Simulation summary

We ran r²SCAN+U on monoclinic CsMo2O2(PO4)(P2O7) (P2_1) (remark: the magnetic order is undecided) and found that its maximum on-site magnetic moment is 0.43 μ_B, its magnetisation μ0M is 0.04 T and its energy by which FM order is favored over the best competing order is -3 meV per magnetic atom.
When monoclinic Y4Rh4Si7 (Cm) is calculated with r2SCAN, the mean atomic volume is 18.0 Å^3/atom.
We ran r2SCAN on monoclinic KCd3InO5 (P2/m) and found that its mean atomic volume is 13.7 Å^3/atom.
We ran PBE on cubic Co2ZrPb (Fm-3m) and found that its formation energy is -0.08 eV/atom.
When monoclinic CuBe2F6 (C2/c) is calculated with r2SCAN, the mass per unit volume is 1.99 g/cm³, the energy relative to the most stable decomposition products is 73 meV atom⁻¹ and the cohesion energy is 4.74 eV/atom.
When monoclinic Ac2NiTcO6 (P2/c) is calculated with r²SCAN+U, the formation energy is -2.70 eV/atom.
When B2 LiPd is calculated with PBE, the formation energy is -0.42 eV/atom.
When Tl2ZnBr4 (P21) is calculated with r²SCAN+rVV10, the net spin moment is 0.00 μ_B/atom.
We ran PBE on CsPbLuF6 (P21) and found that its formation energy is -3.17 eV/atom.
We ran PBE on tetragonal EuRu2P2 (I4/mmm) and found that its mean atomic volume is 17.2 Å^3/atom.
We ran r²SCAN+U on LiFe(PO4)(OH) (P-1) and found that its calculated direct gap Eg^dir is 2.89 eV.
We ran r²SCAN+rVV10 on orthorhombic TaNTe (Pmmn) and found that its formation energy is -0.85 eV/atom.